DFT results

LaYNb2O8 (I-4) by r2SCAN (remark: doubtful: the cell and its end members may not have kept one structure) -> enthalpy of mixing ΔH_mix from the I41/a end members YNbO4 and LaNbO4 13.64 meV atom⁻¹